With r2SCAN with semicore states, we obtain for an In atom (bonded to 6 O at 2.15 to 2.25 Å) in amorphous InZnO_x (In/Zn = 5/1) (non-defective cell, melt-quench realization 2) (remark: such values missed their lab check, which had only other elements; a learned potential made the glass) a quadrupole coupling C_Q of ¹¹⁵In of 132 MHz.
With ωB97M-V//ωB97X-D3(BJ), we obtain for the reaction GeH2(GeH3)(g) + e⁻ → GeH2⁻(g) + GeH3(g) (remark: not checked against measurements) a thermochemical threshold energy at 0 K of 0.79 eV.
With hybrid DFT (HSE06), we obtain for Co on Si's site in diamond cubic Si (Fd-3m) (net spin 2 μB at charge -1 and 3 μB at charge -2) a mass-weighted displacement ΔQ between the charge states (-1/-2) of 1.64 amu^½ Å and a largest displacement of an atom between the charge states (-1/-2) of 0.10 Å.
Calculations on the surface reaction RuH(ads) + H(ads) → Ru(ads) + H2(ads) on Ru(0001) with r2SCAN+rVV10//rev-vdW-DF2 (remark: this method puts whole depositions too far uphill) yield a reaction energy (each species adsorbed separately) of 0.52 eV.
Calculations on a pseudomorphic Hf overlayer on Ti(0001) with r2SCAN+rVV10 (remark: this method missed its lab check on wetting; the slab's magnetism may be an artefact) yield an energy per atom to add monolayer 1 from the unstrained bulk metal (negative if it wets) of 0.26 eV, an energy per atom to add monolayer 2 from the unstrained bulk metal of 0.26 eV, an energy per atom to add monolayer 3 from the unstrained bulk metal of 0.22 eV, a change in surface energy from the first monolayer, against the bulk metal of 0.56 J/m², a binding energy per atom of the first monolayer against free atoms (positive if bound) of 6.43 eV and an energy per atom to bury the first monolayer under the substrate's top layer of 0.04 eV.
Calculations on the gas-phase reaction TaI5 + H2O → TaI4(OH) + HI with PBE0-D3(BJ) yield a magnitude of the transition state's imaginary frequency of 667 cm-1, a O-H distance in the transition state (breaking bond) of 1.439 Å, a Ta-I distance in the transition state (breaking bond) of 3.299 Å, a I-H distance in the transition state (forming bond) of 1.753 Å and a Ta-O distance in the transition state (forming bond) of 2.006 Å.
Calculations on a surface Ir atom (bonded to 9 Ir, and to Cl of the adsorbate; 1.2 Å below the adsorbate-free surface's top heavy atom) beside intact adsorbed AlMe2Cl on (2×2) phase of fcc-site O on Ir(111) at 1/4 ML coverage (surface coverage 0.98 nm⁻²) with r2SCAN+rVV10 (remark: at best metastable, as a reacted form is lower) yield a shortest bond length Ir-Ir of 2.72 Å, a longest bond length Ir-Ir of 2.74 Å and a bond length Ir-Cl (to the adsorbate) of 2.42 Å.
With ωB97M-V/C-PCM//B3LYP-D4, we obtain for the aqueous cleavage of the Si-O bond of SiH(OH)2-OSiH3 (a cluster model of hydrogen silsesquioxane) by OH⁻ (3 further explicit waters, etchant at 1 mol/L, associative path) (remark: this method missed its lab check) a Gibbs energy of the reactant complex relative to the separated reactants (25 °C) of -16.8 kJ/mol, a Gibbs energy of the first transition state relative to the separated reactants (Si-O forms, 25 °C) of 26.4 kJ/mol, a Gibbs energy of the intermediate relative to the separated reactants (adduct, 25 °C) of 0.9 kJ/mol, a Gibbs energy of the second transition state relative to the separated reactants (Si-O breaks, 25 °C) of 17.0 kJ/mol and a Gibbs energy of the product complex relative to the separated reactants (25 °C) of -20.4 kJ/mol.